Calculated properties

1. bare Ir(111) substrate, ordered monolayer of the sulfonic acid C8H18O3S (R-SO3H → RSO3* + ½ H2, R = octyl), 3.93 molecules per nm², 1 per cell: rev-vdW-DF2 (remark: this kind of calculation missed its lab check; such tilts were far too large) polar angle of the tail axis measured from the substrate normal 43 °
2. bare WC(0001), ending in W, ordered monolayer of the carboxylic acid C11H5F17O2 (R-COOH → RCOO* + ½ H2, R = 1H,1H,2H,2H-perfluorodecyl), 2.28 molecules per nm², 1 per cell: rev-vdW-DF2 (remark: this kind of calculation missed its lab check; such tilts were far too large; a carboxylate has bent over, and binds through its carbon too) polar angle of the tail axis measured from the substrate normal 57 °
3. bare Ta(110), ordered monolayer of the carboxylic acid C13H23F3O2 (R-COOH → RCOO* + ½ H2, R = 12,12,12-trifluorododecyl), 3.26 molecules per nm², 1 per cell: rev-vdW-DF2 (remark: this kind of calculation missed its lab check; such tilts were far too large; a carboxylate has bent over, and binds through its carbon too) polar angle of the tail axis measured from the substrate normal 54 °
4. unpassivated (110) face of rutile-structured TiO2, ordered monolayer of the phosphonic acid C11H26NO3P (R-PO(OH)2 → RPO3H* + H*, R = 11-aminoundecyl, H* on a surface anion), 2.61 molecules per nm², 1 per cell: rev-vdW-DF2 (remark: this kind of calculation missed its lab check; sensitive to the slab's thickness; such tilts were far too large) polar angle of the tail axis measured from the substrate normal 62 °
5. Ta-terminated (0001) face of θ-TaN, ordered monolayer of the phosphonic acid C10H6F17O3P (R-PO(OH)2 → RPO3H* + ½ H2, R = 1H,1H,2H,2H-perfluorodecyl), 3.36 molecules per nm², 1 per cell: rev-vdW-DF2 (remark: this kind of calculation missed its lab check; such tilts were far too large; a packing that reacted further is lower, so the layer may not last) polar angle of the tail axis measured from the substrate normal 21 °
6. bare Pt(111), ordered monolayer of the carboxylic acid C12H25NO2 (R-COOH → RCOO* + ½ H2, R = 11-aminoundecyl), 5 molecules per nm², 1 per cell: rev-vdW-DF2 (remark: this kind of calculation missed its lab check; such tilts were far too large) polar angle of the tail axis measured from the substrate normal 32 °
7. bare Ni(111) substrate, ordered monolayer of the phosphonic acid C11H25O4P (R-PO(OH)2 → RPO3H* + ½ H2, R = 11-hydroxyundecyl), 3.85 molecules per nm², 1 per cell: rev-vdW-DF2 (remark: this kind of calculation missed its lab check; such tilts were far too large) polar angle of the tail axis measured from the substrate normal 52 °
8. clean AlN(10-10), ordered monolayer of the amine C10H6F17N (R-NH2 → RNH2*, R = 1H,1H,2H,2H-perfluorodecyl), 3.24 molecules per nm², 1 per cell: rev-vdW-DF2 (remark: this kind of calculation missed its lab check; such tilts were far too large; protons moved, so the layer isn't quite the equation's product) polar angle of the tail axis measured from the substrate normal 39 °
9. clean monoclinic WO3(001), ordered monolayer of the thiol C6HF5S (R-SH → RS* + H*, R = pentafluorophenyl, H* on a surface anion), 1.84 molecules per nm², 1 per cell: rev-vdW-DF2 (remark: this kind of calculation missed its lab check; such tilts were far too large; protons moved, so the layer isn't quite the equation's product) polar angle of the tail axis measured from the substrate normal 57 °
10. bare Au(111) substrate, ordered monolayer of the phosphonic acid C11H25O3P (R-PO(OH)2 → RPO3H* + ½ H2, R = undecyl), 3.43 molecules per nm², 1 per cell: rev-vdW-DF2 (remark: this kind of calculation missed its lab check; such tilts were far too large; without the herringbone reconstruction) polar angle of the tail axis measured from the substrate normal 53 °
11. bare RuO2(110), ordered monolayer of the amine C4H11N (R-NH2 → RNH2*, R = butyl), 2.55 molecules per nm², 1 per cell: rev-vdW-DF2 (remark: this kind of calculation missed its lab check; r2SCAN+rVV10's magnetism here may be an artefact; such tilts were far too large; without spin, though the layer may be magnetic) polar angle of the tail axis measured from the substrate normal 71 °
12. clean NiAl(110), ordered monolayer of the thiol C12H23F3S (R-SH → RS* + ½ H2, R = 12,12,12-trifluorododecyl), 2.89 molecules per nm², 1 per cell: rev-vdW-DF2 (remark: this kind of calculation missed its lab check; such tilts were far too large) polar angle of the tail axis measured from the substrate normal 61 °
13. β-Si3N4(0001) (6.0 OH/nm², 6.0 NH/nm²), ordered monolayer of the aminosilane C15H33NSi (O-H* + R-SiMe2(NMe2) → O-SiMe2R* + HNMe2, R = undec-10-enyl), 2 molecules per nm², 1 per cell: rev-vdW-DF2 (remark: this kind of calculation missed its lab check; such tilts were far too large) polar angle of the tail axis measured from the substrate normal 67 °
14. bare Mo(110) substrate, ordered monolayer of the carboxylic acid C7H5F9O2 (R-COOH → RCOO* + ½ H2, R = 1H,1H,2H,2H-perfluorohexyl), 2.86 molecules per nm², 1 per cell: rev-vdW-DF2 (remark: this kind of calculation missed its lab check; such tilts were far too large; a carboxylate has bent over, and binds through its carbon too) polar angle of the tail axis measured from the substrate normal 50 °
15. clean monoclinic HfO2(-111), ordered monolayer of the phosphonic acid C6H2F5O3P (R-PO(OH)2 → RPO3H* + H*, R = pentafluorophenyl, H* on a surface anion), 2.29 molecules per nm², 1 per cell: rev-vdW-DF2 (remark: this kind of calculation missed its lab check; such tilts were far too large; protons moved, so the layer isn't quite the equation's product) polar angle of the tail axis measured from the substrate normal 14 °
16. bare RuAl(110), ordered monolayer of the amine C12H27N (R-NH2 → RNH2*, R = dodecyl), 3.99 molecules per nm², 1 per cell: rev-vdW-DF2 (remark: this kind of calculation missed its lab check; r2SCAN+rVV10's magnetism here may be an artefact; such tilts were far too large) polar angle of the tail axis measured from the substrate normal 48 °
17. bare Re(0001) substrate, ordered monolayer of the amine C8H19N (R-NH2 → RNH2*, R = octyl), 5.08 molecules per nm², 1 per cell: rev-vdW-DF2 (remark: this kind of calculation missed its lab check; such tilts were far too large) polar angle of the tail axis measured from the substrate normal 29 °